Computed values

We ran LDA (VWN) on PuMg2 (Fd-3m, No. 227) and found that its N(E) within ~0.2 eV of EF is 2.325 states/eV per atom, its degree of spin polarisation around EF is 58.85 % and its largest single-site spin moment (m_max) is 5.223 Bohr magnetons.
When Ir2CuAl4 (R-3m) (+1.5% biaxial strain in the (0001) plane, other dimensions held) is calculated with DFT (PBEsol), the N(E) within ~0.2 eV of EF is 0.260 states/eV per atom, the E_strain is 8.363 meV per atom and the average in-plane stress (tensile positive) is 6.037 GPa.
We ran optPBE-vdW on Au8In (I4/mmm, No. 139) (uniaxially strained by -2.25% along [110], zero transverse strain) (remark: doubtful) and found that its N(E) within ~0.2 eV of EF is 0.319 states/eV per atom.
When ZrTiIr (Imma) (-1% biaxial strain in the (001) plane) is calculated with r2SCAN meta-GGA, the N(E) within ~0.2 eV of EF is 0.713 states/eV per atom, the E_strain is 3.071 meV per atom and the average in-plane stress (tensile positive) is -2.635 GPa.
When Pt2NiRu3 (R3m, No. 160) is calculated with optB86b-vdW, the N(E) within ~0.2 eV of EF is 1.224 states/eV per atom.
When FePt3Cd2 (P4/mmm, No. 123) is calculated with WC, the N(E) within ~0.2 eV of EF is 0.570 states/eV per atom, the degree of spin polarisation around EF is -52.79 % and the largest single-site spin moment (m_max) is 3.089 Bohr magnetons.
When Ti5In4Si (P4/mmm, No. 123) is calculated with HSE06 hybrid DFT, the N(E) within ~0.2 eV of EF is 0.372 states/eV per atom.
When TlGaSTe (P3m1, No. 156) is calculated with r²SCAN+D4, the N(E) within ~0.2 eV of EF is 0.084 states/eV per atom.
We ran r2SCAN meta-GGA on FeCoSe3 (Cmc2_1, No. 36) (remark: doubtful) and found that its N(E) within ~0.2 eV of EF is 0.372 states/eV per atom.
We ran r²SCAN+rVV10 on Ta2VWN4 (P3m1, No. 156) ((0001) plane strained biaxially by -2.4%) and found that its N(E) within ~0.2 eV of EF is 0.225 states/eV per atom.
When InGeP (R3m, No. 160) is calculated with vdW-DF3-opt1, the N(E) within ~0.2 eV of EF is 0.307 states/eV per atom and the average electron speed at the Fermi level is 7.741 10⁵ m/s.
We ran DFT (PBEsol) on LaAgZn2 (Fm-3m, No. 225) (with the lattice vectors of ZrAgZn2) and found that its N(E) within ~0.2 eV of EF is 0.268 states/eV per atom and its average electron speed at the Fermi level is 5.861 10⁵ m/s.